DFT results

Calculations on an α-In2Se3/α-In2Se3 bilayer (top layer fourfold side down, bottom layer fourfold side up, stacking AcBbA BcCaB) (bottom-up stacking notation, uppercase anions, clamped-ion calculation with symmetric dual-gate doping and 300 K carriers) with r2SCAN+rVV10 (remark: not checked against measurements; rough if the carriers fill a light pocket) yield a Fermi level minus the valence band maximum with 3×10¹³ holes per cm² of 31 meV, a Fermi level minus the valence band maximum with 1×10¹³ holes per cm² of 62 meV, a Fermi level minus the valence band maximum with 0.3×10¹³ holes per cm² of 94 meV, a Fermi level minus the conduction band minimum with 0.3×10¹³ electrons per cm² of 48 meV, a Fermi level minus the conduction band minimum with 1×10¹³ electrons per cm² of 121 meV and a Fermi level minus the conduction band minimum with 3×10¹³ electrons per cm² of 353 meV. With r2SCAN+rVV10, we obtain for a 4-monolayer-thick MoSe2 film stacked AbA/BcB/AbA/BcB from bottom to top (bottom-up stacking notation, uppercase anions, clamped-ion calculation with symmetric dual-gate doping and 300 K carriers) (remark: not checked against measurements; rough if the carriers fill a light pocket) a Fermi level minus the valence band maximum with 3×10¹³ holes per cm² of -61 meV, a Fermi level minus the valence band maximum with 1×10¹³ holes per cm² of -11 meV, a Fermi level minus the valence band maximum with 0.3×10¹³ holes per cm² of 29 meV, a Fermi level minus the conduction band minimum with 0.3×10¹³ electrons per cm² of -71 meV, a Fermi level minus the conduction band minimum with 1×10¹³ electrons per cm² of -39 meV and a Fermi level minus the conduction band minimum with 3×10¹³ electrons per cm² of -10 meV. With rev-vdW-DF2, we obtain for AbA BcB-stacked Janus bilayer MoSSe (Se-Mo-S/S-Mo-Se) (bottom-up stacking notation, uppercase anions, clamped-ion calculation with symmetric dual-gate doping and 300 K carriers) (remark: not checked against measurements; rough if the carriers fill a light pocket) a Fermi level minus the valence band maximum with 3×10¹³ holes per cm² of -81 meV, a Fermi level minus the valence band maximum with 1×10¹³ holes per cm² of -15 meV, a Fermi level minus the valence band maximum with 0.3×10¹³ holes per cm² of 26 meV, a Fermi level minus the conduction band minimum with 0.3×10¹³ electrons per cm² of -79 meV, a Fermi level minus the conduction band minimum with 1×10¹³ electrons per cm² of -45 meV and a Fermi level minus the conduction band minimum with 3×10¹³ electrons per cm² of -12 meV. With LDA, we obtain for few-layer MoS2 (N = 3) in the AbA CaC AbA configuration (bottom-up stacking notation, uppercase anions, clamped-ion calculation with symmetric dual-gate doping and 300 K carriers) (remark: not checked against measurements; rough if the carriers fill a light pocket) a Fermi level minus the valence band maximum with 3×10¹³ holes per cm² of -93 meV, a Fermi level minus the valence band maximum with 1×10¹³ holes per cm² of -20 meV, a Fermi level minus the valence band maximum with 0.3×10¹³ holes per cm² of 22 meV, a Fermi level minus the conduction band minimum with 0.3×10¹³ electrons per cm² of -71 meV, a Fermi level minus the conduction band minimum with 1×10¹³ electrons per cm² of -37 meV and a Fermi level minus the conduction band minimum with 3×10¹³ electrons per cm² of -3 meV. With r2SCAN+rVV10, we obtain for a 3-layer stack of H-MoTe2 in AbA CaC AbA stacking (sites lettered from the bottom, anions in capitals, doped by two symmetric gates, carriers at 300 K, atoms held fixed) (remark: not checked against measurements; rough if the carriers fill a light pocket) a Fermi level minus the valence band maximum with 3×10¹³ holes per cm² of 0 meV, a Fermi level minus the valence band maximum with 1×10¹³ holes per cm² of 35 meV, a Fermi level minus the valence band maximum with 0.3×10¹³ holes per cm² of 64 meV, a Fermi level minus the conduction band minimum with 0.3×10¹³ electrons per cm² of -83 meV, a Fermi level minus the conduction band minimum with 1×10¹³ electrons per cm² of -50 meV and a Fermi level minus the conduction band minimum with 3×10¹³ electrons per cm² of -20 meV. With LDA, we obtain for a 4-layer stack of InSe in AbbA BccB CaaC AbbA stacking (sites lettered from the bottom, anions in capitals, doped by two symmetric gates, carriers at 300 K, atoms held fixed) (remark: not checked against measurements; rough if the carriers fill a light pocket) a Fermi level minus the valence band maximum with 3×10¹³ holes per cm² of 9 meV, a Fermi level minus the valence band maximum with 1×10¹³ holes per cm² of 45 meV, a Fermi level minus the valence band maximum with 0.3×10¹³ holes per cm² of 79 meV, a Fermi level minus the conduction band minimum with 0.3×10¹³ electrons per cm² of 78 meV, a Fermi level minus the conduction band minimum with 1×10¹³ electrons per cm² of 162 meV and a Fermi level minus the conduction band minimum with 3×10¹³ electrons per cm² of 429 meV. Calculations on 3-layer WS2 with AbA BcB AbA stacking (bottom-up stacking notation, uppercase anions, clamped-ion calculation with symmetric dual-gate doping and 300 K carriers) with rev-vdW-DF2 (remark: not checked against measurements; rough if the carriers fill a light pocket) yield a Fermi level minus the valence band maximum with 3×10¹³ holes per cm² of -91 meV, a Fermi level minus the valence band maximum with 1×10¹³ holes per cm² of -20 meV, a Fermi level minus the valence band maximum with 0.3×10¹³ holes per cm² of 23 meV, a Fermi level minus the conduction band minimum with 0.3×10¹³ electrons per cm² of -80 meV, a Fermi level minus the conduction band minimum with 1×10¹³ electrons per cm² of -47 meV and a Fermi level minus the conduction band minimum with 3×10¹³ electrons per cm² of -14 meV. Calculations on few-layer WSe2 (N = 3) in the AbA CaC AbA configuration (bottom-up stacking notation, uppercase anions, clamped-ion calculation with symmetric dual-gate doping and 300 K carriers) with rev-vdW-DF2 (remark: not checked against measurements; rough if the carriers fill a light pocket) yield a Fermi level minus the valence band maximum with 3×10¹³ holes per cm² of -58 meV, a Fermi level minus the valence band maximum with 1×10¹³ holes per cm² of -9 meV, a Fermi level minus the valence band maximum with 0.3×10¹³ holes per cm² of 30 meV, a Fermi level minus the conduction band minimum with 0.3×10¹³ electrons per cm² of -66 meV, a Fermi level minus the conduction band minimum with 1×10¹³ electrons per cm² of -33 meV and a Fermi level minus the conduction band minimum with 3×10¹³ electrons per cm² of 2 meV. With r2SCAN+rVV10, we obtain for a van der Waals stack of two oppositely oriented PtS2 monolayers in the AbC AcB arrangement (bottom-up stacking notation, uppercase anions, clamped-ion calculation with symmetric dual-gate doping and 300 K carriers) (remark: not checked against measurements; rough if the carriers fill a light pocket) a Fermi level minus the valence band maximum with 3×10¹³ holes per cm² of 25 meV, a Fermi level minus the valence band maximum with 1×10¹³ holes per cm² of 58 meV, a Fermi level minus the valence band maximum with 0.3×10¹³ holes per cm² of 90 meV, a Fermi level minus the conduction band minimum with 0.3×10¹³ electrons per cm² of -66 meV, a Fermi level minus the conduction band minimum with 1×10¹³ electrons per cm² of -32 meV and a Fermi level minus the conduction band minimum with 3×10¹³ electrons per cm² of 5 meV. With r2SCAN+rVV10, we obtain for an antiparallel bilayer of SnS2 in AbC AcB stacking (sites lettered from the bottom, anions in capitals, doped by two symmetric gates, carriers at 300 K, atoms held fixed) (remark: not checked against measurements; rough if the carriers fill a light pocket) a Fermi level minus the valence band maximum with 3×10¹³ holes per cm² of 15 meV, a Fermi level minus the valence band maximum with 1×10¹³ holes per cm² of 47 meV, a Fermi level minus the valence band maximum with 0.3×10¹³ holes per cm² of 79 meV, a Fermi level minus the conduction band minimum with 0.3×10¹³ electrons per cm² of -38 meV, a Fermi level minus the conduction band minimum with 1×10¹³ electrons per cm² of 2 meV and a Fermi level minus the conduction band minimum with 3×10¹³ electrons per cm² of 55 meV. With rev-vdW-DF2, we obtain for an Ab Bc-stacked BN bilayer at 0° twist (bottom-up stacking notation, uppercase anions, clamped-ion calculation with symmetric dual-gate doping and 300 K carriers) (remark: not checked against measurements; rough if the carriers fill a light pocket) a Fermi level minus the valence band maximum with 3×10¹³ holes per cm² of 2 meV, a Fermi level minus the valence band maximum with 1×10¹³ holes per cm² of 28 meV and a Fermi level minus the valence band maximum with 0.3×10¹³ holes per cm² of 56 meV. Calculations on a parallel bilayer of MoSi2N4 in AbBcBbA BcCaCcB stacking (sites lettered from the bottom, anions in capitals, doped by two symmetric gates, carriers at 300 K, atoms held fixed) with LDA (remark: not checked against measurements; rough if the carriers fill a light pocket) yield a Fermi level minus the valence band maximum with 3×10¹³ holes per cm² of -58 meV, a Fermi level minus the valence band maximum with 1×10¹³ holes per cm² of -7 meV, a Fermi level minus the valence band maximum with 0.3×10¹³ holes per cm² of 33 meV, a Fermi level minus the conduction band minimum with 0.3×10¹³ electrons per cm² of -25 meV, a Fermi level minus the conduction band minimum with 1×10¹³ electrons per cm² of 9 meV and a Fermi level minus the conduction band minimum with 3×10¹³ electrons per cm² of 47 meV. Calculations on an AbA-BaB-stacked antiparallel bilayer with WS2 on top of MoS2 (bottom-up stacking notation, uppercase anions, strained into a commensurate 1×1 cell, clamped-ion calculation with symmetric dual-gate doping and 300 K carriers) with rev-vdW-DF2 with spin-orbit coupling (remark: not checked against measurements; rough if the carriers fill a light pocket) yield a Fermi level minus the valence band maximum with 3×10¹³ holes per cm² of -69 meV, a Fermi level minus the valence band maximum with 1×10¹³ holes per cm² of -9 meV, a Fermi level minus the valence band maximum with 0.3×10¹³ holes per cm² of 31 meV, a Fermi level minus the conduction band minimum with 0.3×10¹³ electrons per cm² of -52 meV, a Fermi level minus the conduction band minimum with 1×10¹³ electrons per cm² of -26 meV and a Fermi level minus the conduction band minimum with 3×10¹³ electrons per cm² of -6 meV.